Simulation summary

At the r2SCAN shifted to the HSE06 gap level, Mg(NO3)2 [Pa-3] shows an absorption threshold for vertical transitions at α = 10 μm⁻¹ of 6.88 eV, a direct absorption coefficient at 589 nm of 0.00 per μm and a theoretical maximum power conversion efficiency of a 0.5 μm thick solar cell from direct absorption of 0.0 %.
According to r2SCAN+SOC, Br4 I3 Se1 Ta3 [P3m1, trigonal] has an energy separation of the spin-split valence bands of 34 meV, a spin-splitting energy ΔE (CB) of 16 meV and a conduction-band spin-splitting constant α of 0.11 eV Å.
At the r2SCAN shifted to the HSE06 gap level, TaNbO5 [P21/c] shows a refractive index along a* (λ = 589 nm) of 1.99, a n (E ∥ c, λ = 589 nm) of 2.00 and a refractive index at 589 nm for light polarized along b of 2.03.
At the r²SCAN level, C4 Ca3 Rh1 [C2/m, monoclinic] shows a plasma frequency of 2.53 eV, a Fermi velocity v_F (rms) of 3.80 ×10⁵ m/s, a ρ·λ of 30.5 ×10⁻¹⁶ Ω m², a minimum plasma energy ħω_p of 1.54 eV, a ħω_p (max) of 2.99 eV and an electrical resistivity times electron mean free path (ρ·λ) for transport along the best axis of 22.2 ×10⁻¹⁶ Ω m².
According to r2SCAN+rVV10, Ba3 S2 Te1 [Immm, orthorhombic] has a mean atoms-in-molecules (AIM) basin volume for Ba of 28.6 Å³, a mean atoms-in-molecules (AIM) basin volume for Te of 51.7 Å³ and a mean atoms-in-molecules (AIM) basin volume for S of 39.6 Å³.
At the r2SCAN+SOC level, Cs2 Na1 S4 V1 [P2₁/m, monoclinic] shows an energy separation of the spin-split valence bands of 0.00 meV, a valence-band spin-splitting constant of 0.00 eV Å, a spin-splitting energy ΔE (CB) of 0.00 meV and a conduction-band spin-splitting constant α of 0.00 eV Å.
According to r2SCAN+rVV10, BiInSn2S5 [Cmc21] has an absolute value of eQV_zz/h at the indium nucleus of 159 MHz and a highest pure quadrupole resonance frequency of indium of 24.4 MHz.
At the r²SCAN level, Pd1 Pt1 Sn2 Zn3 [P6₃/mmc, hexagonal] shows a DOS at E_F of 0.25 per eV per atom.